Computed values

PBE0-D3(BJ)/SMD//B3LYP-D4 predicts that Si–Si bond scission by HF2⁻ in water for the silicon model cluster SiH(SiH3)2–SiH3 (etchant 1 mol dm⁻³, 1 additional explicit solvent water, associative mechanism) (remark: this method missed its lab check; the change with temperature is unreliable; rough, as its top isn't a saddle; with so few waters the barrier may be far off) has a common logarithm of the transition-state theory (TST) rate per bond per second in 1 molar etchant at 80 °C of -7.2.
ωB97M-V/C-PCM//B3LYP-D4 gives the aqueous cleavage of the Si-O bond of Si(OH)2-O in the ring Si(OH)2O(SiH2O)2 (a cluster model of strained SiO2) by HF2⁻ with NH4⁺ (3 further explicit waters, etchant at 1 mol/L, its parts already together, associative path) (remark: this method missed its lab check; the change with temperature is unreliable) a log10 of the pseudo-first-order Eyring rate constant per bond in s⁻¹ at 80 °C and 1 mol/L preassociated etchant of 2.3.